Simulation summary

Crystal  Space group  Case  Method  Overall reaction energy per atom removed [eV]
MgCl2 in its bulk form  R-3m  etch reaction MgCl2(s) + SMe2(g) → MgCl2(SMe2)(g)  r2SCAN+rVV10  1.66